DFT results

monoclinic β polymorph of Ga2O3 (C2/m) with Ga-site Te doping (site fraction 4.17%, dopant density 1.6×10²¹/cm³), uncharged dopants in a regular array, each next to 6 oxygen atoms, r2SCAN lattice as before doping, mirror-only site symmetry, SOC ignored by TASK on r2SCAN geometries (remark: not checked against measurements; another form is close in energy, and other methods may prefer it) => mean energy of the lowest minority-spin Te p level in the conduction band (above the valence band edge) 5.07 eV, bottom of the lowest minority-spin Te p level in the conduction band (above the valence band edge) 4.81 eV, top of the lowest minority-spin Te p level in the conduction band (above the valence band edge) 5.28 eV, filling of the lowest minority-spin Te p level in the conduction band 0.0 %, share on Te of the lowest minority-spin Te p level in the conduction band 47 %